{"compound": "cadmium indium selenide", "space_group": "I-42m", "method": "AMSET without the carriers' screening of phonons (r2SCAN's bands fitted to HSE06's, with spin-orbit coupling)", "fraction of hole scattering due to polar phonons in the pure crystal at 600 K [%]": 93, "best-to-worst-axis S²σ ratio at 600 K from AMSET, at the hole concentration that maximises the best-axis S²σ": 1.3, "maximum p-type power factor along the best axis at 600 K from AMSET [μW/(cm K²)]": 9.3, "AMSET-predicted p-type electrical conductivity at a carrier density of 10¹⁹ cm⁻³ and T = 600 K [S/cm]": 15, "AMSET-calculated mobility at 600 K for a hole concentration of 10¹⁹ cm⁻³ [cm2/V·s]": 9}
{"compound": "NaLa(CO3)2(112) surface", "space_group": "Pmc2_1", "method": "r²SCAN", "γ_surf [J m-2]": 0.66}
{"compound": "W2Si", "space_group": "I4/mcm", "method": "r²SCAN", "Fermi velocity (RMS average) [10⁵ m/s]": 5.61, "plasma energy along the a direction [eV]": 4.86, "b-axis plasma frequency [eV]": 4.86, "c-axis plasma frequency [eV]": 6.62}
{"compound": "Sc3Ru2Ge3", "space_group": "Cmcm", "method": "r²SCAN", "shear modulus [GPa]": 64, "tensile modulus [GPa]": 164}